Calculated properties

Task: estimate the LAK on r2SCAN+rVV10 geometries result for 2H-MoS2 (P63/mmc) with Br on 1% of the S sites (3.7×10²⁰ cm⁻³) (bulk layered crystal, periodic array of neutral dopants, at the undoped r2SCAN+rVV10 lattice, site symmetry m, no spin-orbit coupling) (remark: not checked against measurements; another form is close in energy, and other methods may prefer it).
Answer: magnetic moment per dopant 1 μB, magnetic moment on Br 0.07 μB and magnetic moment on Br's neighbors 0.95 μB

Q: What does rev-vdW-DF2 give for atomic S on the Si-terminated TaSi2(10-12) surface (1.0 S atoms/nm², most stable site)?
A: The height of S above the clean surface's top atoms is 0.49 Å, the distance from S to the nearest Si is 2.22 Å, the distance from S to the nearest Ta is 2.50 Å and the Bader charge of S is -1.04 e.

Q: What does LAK on r2SCAN geometries give for a Ga atom (bonded to 4 O at 1.82 to 1.92 Å) in non-crystalline In–Ga–Zn oxide with [In]:[Ga]:[Zn] = 1:4:1 (quenched structure 7, no defects) (remark: such values missed their lab check; a learned potential made the glass)?
A: The quadrupole coupling C_Q of ⁷¹Ga is 15.8 MHz.

Q: What does rev-vdW-DF2 give for the reaction (CH3)2NNH2* → CH3N(CH2)NH2* + H* on Ru(0001) precovered with 1.3 dmbd per nm² (1.59 nm² cell, dmbd: 2,3-dimethylbutadiene) (remark: this method missed its lab check on clean surfaces' barriers)?
A: The activation barrier from the adsorbed reactant is 0.62 eV.

Q: What does ωB97M-V/SMD//B3LYP-D4 give for the aqueous cleavage of the Si-O bond of Si(CH3)(OH)2-OSiH3 (a cluster model of a low-k organosilicate) by H2O2 (keeping its O-O bond) (3 further explicit waters, etchant at 1 mol/L, associative path) (remark: this method missed its lab check)?
A: The electronic energy of the product complex relative to the separated reactants is -21.5 kJ/mol.

Task: estimate the PBEsol ΔSCF on r2SCAN+rVV10 geometries result for a Si atom (in SiH3; bonded to 3 H, and to Si of the surface) of the adsorbed product of the step Si-H* + SiH3(NiPr2) → Si-SiH3* + HNiPr2 on Si(110), with one H on each top Si atom (coverage 0.80 per nm²) (remark: its lab check passed, but had no case like this; the product may have lower forms).
Answer: core-level Si 2p3/2 binding energy (from the vacuum level of the adsorbate-free surface, calibrated to one measured line) 104.74 eV and core-level Si 2p3/2 binding-energy shift (relative to the substrate's own line) 0.71 eV

Q: What does r2SCAN+rVV10 on rev-vdW-DF2 geometries give for an ordered monolayer of the phosphonic acid C2H7O3P (R-PO(OH)2 → RPO3H* + ½ H2, R = ethyl) on Ir(111) (clean surface) (areal density 3.93 nm⁻², 1-molecule supercell) (remark: not checked against measurements; a thicker slab probably binds a little more strongly)?
A: The reaction energy per molecule (from the uncoated surface and the gas, negative if favourable) is -1.67 eV.

Task: estimate the HSE06-D3(BJ)//r2SCAN+rVV10 with a CCSD(T) cluster correction result for the etch step (*O)Si(OH)3 + H2O(g) → *OH + Si(OH)4(g) (H2O breaking the last Si-O back bond; once the site has reacted with 2 H2O) on NH2-terminated α-cristobalite SiO2(101) at 4.9 NH2 nm⁻² (supercell cross-section 1.63 nm²) (remark: not checked against measurements; the surface is metastable, as it has a lower form).
Answer: adsorption energy before reaction (negative if bound) -0.62 eV, reaction energy (from the separated reactants to the separated products) 0.73 eV, reaction energy (from the separated reactants to the adsorbed products, before desorption) -0.57 eV and desorption energy of the gaseous product 1.29 eV

Task: estimate the ωB97M-V/C-PCM//B3LYP-D4 result for the aqueous reaction HF + Si(OH)3(Si(SiH3)3) → SiF(OH)3 + SiH(SiH3)3 (undissociated molecules at 1 mol/L in pure water, no explicit solvent) (remark: checked against only a few measurements).
Answer: Gibbs energy of reaction at 25 °C -149.0 kJ/mol

Q: What does optB86b-vdW give for a 6-layer stack of BN in Ab Bc Ca Bc Ab Bc stacking (stacking listed bottom to top, anions in uppercase) (remark: not checked against measurements; this method probably binds layers somewhat too strongly)?
A: The interlayer binding energy (per interface) is 25.66 meV/Å².

Task: estimate the PBEsol ΔSCF on r2SCAN+rVV10 geometries result for an N atom (bonded to 2 C and Zr) of intact adsorbed Zr(NMe2)4 on adsorbate-free W (110) facet (coverage = 0.88/nm2) (remark: not checked against measurements; at best metastable, as a reacted form is lower; the hole is probably overscreened in this small cell; a charge-transfer final state, so the main line may lie higher).
Answer: core-level N 1s binding-energy shift (relative to N bonded to 2 C and Zr in gaseous Zr(NMe2)4, after adding the adsorbate-free surface's work function) 0.17 eV

Q: What does DFT-r2SCAN give for B on Ga's site next to interstitial Be in wurtzite GaN in P63mc (charge 0, C1 but nearly Cs symmetry, local vibrational mode: the 6th highest of 13, mostly of atoms other than the defect's B and Be) (remark: may lie within the host's longitudinal optical band)?
A: The harmonic wavenumber is 773 cm-1 and the harmonic wavenumber (¹⁰B in place of ¹¹B at the defect's B) is 774 cm-1.

Task: estimate the rev-vdW-DF2 result for CH3CH2CH2CH adsorbed on Al/Cu-terminated θ-CuAl2(101).
Answer: net Bader charge on the adsorbate -1.18 e, work function change on adsorption (one adsorbate per 1.41 nm²) -0.23 eV and highest harmonic wavenumber of the adsorbate 3006 cm-1

Task: estimate the DFT-HSE06 result for Mn in an interstitial position in hexagonal La2O3 (using elemental reference phases for the atomic chemical potentials) (remark: a lower state may be missing; a hybrid suits this metal reservoir poorly; not checked against measurements).
Answer: formation energy with Fermi level in mid gap 1.20 eV, most stable charge with Fermi level in mid gap 2 e, formation energy with Fermi level at valence band top (charge +4) -7.02 eV, formation energy with Fermi level at valence band top (charge +3) -5.93 eV, formation energy with Fermi level at valence band top (charge +2) -4.03 eV and formation energy with Fermi level at valence band top (charge +1) 0.04 eV

Q: What does DD-PBE0 on HSE06 geometries give for an O vacancy next to a Zn atom occupying an Al lattice site in sapphire (Al2O3) (charge +2, spin 1/2, about C1 symmetry, nucleus: O with 3 Al at 1.85 to 1.99 Å and 1 Zn at 1.90 Å, 3.87 Å from the atom with the most spin, mean of 2 alike)?
A: The isotropic ¹⁷O hyperfine coupling a is -28.2 MHz, the axial ¹⁷O hyperfine coupling b (A∥ = a + 2b) is -33.4 MHz, the quadrupole coupling eQVzz/h of ¹⁷O is -5.68 MHz and the net spin on the atom (in its Voronoi cell) is 0.194 electrons.

Task: estimate the RPBE result for a single Mn adatom at an A step (with a square microfacet) of Au(111) (remark: the same calculation in r2SCAN+rVV10 missed its lab check on barriers).
Answer: hopping barrier on the upper terrace 0.099 eV, hopping barrier along the step's foot 0.495 eV, barrier for descending the step by a hop, from its upper edge 0.345 eV, Ehrlich-Schwoebel barrier by a hop (descent saddle less terrace saddle) 0.209 eV, barrier for descending the step by exchange, from its upper edge 0.002 eV and Ehrlich-Schwoebel barrier by exchange (descent saddle less terrace saddle) -0.134 eV